DFT results

Compound & Case & Functional & Remark & Reduction of the lattice thermal conductivity at 300 K [%] & Added thermal resistivity at 300 K [m K/kW] \\
\hline
Si (silicon) & Au at an interstitial site, charge +1, no free-carrier scattering, 1e20 defects/cm³ & HSE06 (partly with r²SCAN force constants) + T-matrix and Boltzmann transport & the same calculation in r2SCAN missed its lab check on dopants that give free carriers; from a small supercell, whose images affect the defect strongly; rough, as an atom is too loosely held to be harmonic & 72 & 15 \\
4H-silicon carbide & Mg-for-C substitution, 4H polytype, quasi-cubic (k) C site, charge +2, 2 unpaired electrons, Mg relaxed off the site, no free-carrier scattering, 1e20 defects/cm³, averaged over directions & r²SCAN + T-matrix and Boltzmann transport & this method missed its lab check on dopants that give free carriers; the defect's scattering is probably a little low; leaves out scattering by the defect's spin or reorientation; may not be converged in the phonon mesh & 63 & 4.0 \\